Calculated properties

Crystal & System & Functional & Remark & Result \\
\hline
Ir grown by thermal ALD on Ir(111) from alternating pulses of (EtCp)Ir(CO)2 and H$_{2}$O & doses: 10 Pa for 2 s then 100 Pa for 10 s, with 5 s purges & a mean-field microkinetic model on optB88-vdW//rev-vdW-DF2 (worse than guessing on published processes) & this model missed its lab check; the precursor already loosens a ligand as it lands; the model has no sink for the precursor's carbon, so any that stays limits growth; unlimited, CVD-like growth from an endless supply of gas, with solid C favoured & net number of Ir atoms deposited per unit area per cycle at 200 °C 0.79 atoms/nm²; net number of Ir atoms deposited per unit area per cycle at 300 °C 57 atoms/nm²; net number of Ir atoms deposited per unit area per cycle at 400 °C 320 atoms/nm² \\
thermal ALD of IrSi on Si-terminated IrSi(011) (axes b < a < c) from Ir(acac)(CO)2, then SiH3N(CH3)2 & doses: 10 Pa for 2 s then 100 Pa for 10 s, with 5 s purges, acac: acetylacetonate & a mean-field microkinetic model on optB88-vdW//rev-vdW-DF2 (worse than guessing on published processes) & this model missed its lab check; growth from the precursor alone may be false; the precursor already loosens a ligand as it lands; the model has no sink for the precursor's carbon, so any that stays limits growth; saturation is unsure, as dense layers rebuild the surface; self-limited growth, off the film's composition, with solid SiC favoured & net number of Ir atoms deposited per unit area per cycle at 300 °C 7.2 atoms/nm²; net number of Si atoms deposited per unit area per cycle at 300 °C 12 atoms/nm² \\